Computed values

r²SCAN+D3(BJ) run on GaAl₄P₂As₃ (Cm, no. 8) (remark: doubtful) finished: m_e* = 0.33 m₀